DFT results

IrBaAs2 (C2/m), neutral vacant Ba site (VBa) by DFT-r2SCAN → change of the net moment by a vacancy 0.00 μB
Al2Co3Mn (P4/mmm) by DFT-r2SCAN → density 6.87 g/cm³, energy above competing phases 28 meV/atom, cohesive energy 4.49 eV/atom, states at Fermi level 0.34 per eV per atom
Nb6ScMgLiO11 (P2_1/m), (100) surface plane by DFT-r2SCAN → surface energy 1.45 J/m2
B2SO6 (R32) by r2SCAN+rVV10 → net magnetic moment 0.00 μB/atom
OsRb2O5 (Pnma) by DFT-r2SCAN → bulk modulus 24 GPa
CuV2O5 (P-1) by DFT-HSE06 → theoretical band gap 0.98 eV
Zr5C3N2 (R-3m) by DFT-r2SCAN → theoretical band gap 0.00 eV
tetragonal AlPt3 (P4/mbm) by DFT-r2SCAN → volume 14.7 Å³/atom
CaZn7Co15GaS32 (R3m) by DFT-r2SCAN → net magnetic moment 0.00 μB/atom
Nd2La3Ge3 (P6_3/mcm), (10-10) surface plane by DFT-r2SCAN → surface energy 0.92 J/m2
beta-indium iodate by DFT-r2SCAN → bulk modulus 33 GPa
AuGe7V16O48 (P-1) by r2SCAN+U → theoretical band gap 0.74 eV